{"formula": "amorphous InGaO_x (In/Ga = 1/2)", "case": "H atom (neighbours Ga at 1.54 Å (which has 3 O), Ga at 2.08 Å (4 O); nearest O at 2.28 and 2.47 Å) at an O vacancy with one H 3.7 Å away (charge 0; as H on metal; the missing O was bonded to 3 Ga; the metals nearest to the vacant site are Ga at 1.7 Å, In at 2.2 Å, In at 2.3 Å, In at 3.0 Å and Ga at 3.4 Å)", "xc": "LAK on r²SCAN geometries", "remark": "not checked against measurements; a learned potential made the glass; this form is never the stable one in HSE06", "¹H Fermi contact hyperfine coupling [MHz]": 9.8, "¹H A-tensor principal value (smallest by absolute value) [MHz]": 8.2, "principal ¹H hyperfine coupling constant of intermediate magnitude [MHz]": 9.0, "principal value of A(¹H) with the largest magnitude [MHz]": 12.2}
{"formula": "vacancy-compensated La-doped ZrO2 (monoclinic, P21/c) with 6.25% La on cation sites and 1.56% vacancies on O sites", "case": "0% biaxial strain relative to the polar phase's (111) plane, lowest-energy orientation for this phase, one Zr30La2O63 SQS cell", "xc": "DFT-LDA", "remark": "not checked against measurements; the monoclinic phase is strongly distorted", "energy above the polar Pca2_1 film [meV per formula unit]": 59.0}
{"formula": "pristine platinum (111) substrate", "case": "F atom (in FN; bonded to N) of reacted NF3 (split into FN (on Pt) and 2 × F (on Pt)), surface coverage 0.94 nm⁻²", "xc": "RPBE ΔSCF on r²SCAN+rVV10 geometries", "remark": "its lab check passed, but had no case like this; other products may be lower", "binding energy of the F 1s photoemission line (zero at the Fermi level, calibrated using one measured line) [eV]": 684.86}
{"formula": "W(110) slab, initially bare, with Br surface coverage of 1.2 atoms per square nanometre", "case": "0.85 nm² surface cell", "xc": "r²SCAN+rVV10", "Bader charge state (average net charge) of newly added Br attached to 3 W [e]": -0.54, "mean Br-W bond length for added bromine bonded to 3 W [Å]": 2.684}
{"formula": "gas-phase reaction Si(CH3)3(N(CH3)2) + CH3CH2OH → Si(CH3)3(OCH2CH3) + HN(CH3)2", "xc": "transition-state theory with Eckart tunneling on ωB97M-V//ωB97X-D3(BJ)", "remark": "this method missed its lab check on rates", "common logarithm of the limiting high-pressure reaction probability per collision at 100 °C": -17.1, "common logarithm of the limiting high-pressure reaction probability per collision at 200 °C": -14.9, "common logarithm of the limiting high-pressure reaction probability per collision at 300 °C": -13.4, "common logarithm of the limiting high-pressure reaction probability per collision at 400 °C": -12.4}
{"formula": "H transfer from adsorbed CH3OH to the Mo/Si-terminated tetragonal MoSi2(110) surface to give CH2OH* and H*", "xc": "rev-vdW-DF2", "remark": "the barrier may be too low, as DFT didn't follow the whole path", "C-H separation at the saddle point for the dissociating bond [Å]": 1.73, "magnitude of the imaginary vibrational wavenumber at the saddle point, slab kept rigid [1/cm]": 575, "Bader charge on the adsorbate in the transition state (net) [e]": -0.47, "zero-point energy contribution to the forward activation barrier [eV]": -0.17}
{"formula": "amorphous Hf2Si2O5N2", "case": "reaction Si-O + HCl → Si-Cl + H-O of one molecule with one Si-O bond, at one 1.61 Å bond picked for a low transition state, with the attacked Si bonded to 3 O and 1 N, and the leaving O to 2 Si at an angle of 176° to the bond", "xc": "r²SCAN+rVV10", "remark": "a learned potential made the glass; the attacked bond doesn't fully break; a higher saddle may lie on the way", "zero-point correction to ETS, with the free gas and the empty glass as reference [eV]": 0.00}
{"formula": "3C-GaP", "case": "point defect Sn_P, net spin moment: 1 μB for charge 0, 0 μB for charge -1", "xc": "hybrid DFT (HSE06)", "remark": "such barriers missed their lab check, and real ones can be far lower", "Marcus activation energy for electron capture by the defect in charge state 0 [eV]": 2.29, "Marcus barrier for hole capture in charge state -1 [eV]": 0.11}
{"formula": "ZrSiO4", "sg": "I41/amd", "case": "F on O's site next to a vacancy of O, charge -2, spin 1/2, about Cs symmetry, nucleus: Zr with 6 O at 2.11 to 2.33 Å and 1 F at 2.26 Å, 3.38 Å from the atom with the most spin", "xc": "hybrid DFT (HSE06)", "spin density integrated over the atom's Voronoi cell [electrons]": 0.021, "d-projected spin magnetization within the atom's PAW sphere [electrons]": 0.012}
{"formula": "nitrogen-vacancy–fluorine complex near the interface of Si3N4-capped polar GaN", "case": "interface 1 between GaN (Ga face, (0001)) and amorphous Si3N4, 1.2 Å into the Si3N4", "xc": "hybrid DFT (HSE06)", "remark": "one site in one model; not checked against measurements", "energy of reaction for passivation, with the atomic chemical potential fixed by F2 molecules and EF at the centre of the GaN band gap (negative if energy is released) [eV]": -4.73, "passivation energy ΔE_pass with HF as precursor and 1/2 H2 as by-product (negative = exothermic), EF at midgap of GaN [eV]": -1.82}
{"formula": "gaseous Ni(CO)3(PF3)", "case": "name: tricarbonyl(trifluorophosphine)nickel", "xc": "binary-encounter-Bethe (BEB) theory on Hartree-Fock orbitals with an ωB97M-V threshold", "remark": "not checked against measurements; its ionization threshold is unsure", "total ionization cross section at an incident electron energy of 10 eV [Å²]": 0.0828, "total ionization cross section at an incident electron energy of 12 eV [Å²]": 0.302, "total ionization cross section at an incident electron energy of 15 eV [Å²]": 0.759, "total ionization cross section at an incident electron energy of 20 eV [Å²]": 2.08}
{"formula": "In-Ga-Zn oxide (amorphous, 2:1:3 metal atomic ratio)", "case": "O atom (bonded to 1 In, 1 Ga and 1 Zn; to 2 In, 1 Ga and 1 Zn without the defect; 2.18 Å from the defect) at interstitial H (charge +1; as a hydroxyl; nearest metals In at 2.5 Å, In at 2.7 Å, In at 2.8 Å, Zn at 2.9 Å and Zn at 3.1 Å)", "xc": "HSE06 on r²SCAN geometries", "remark": "such values missed their lab check; a learned potential made the glass", "¹⁷O quadrupolar coupling constant C_Q [MHz]": 4.49}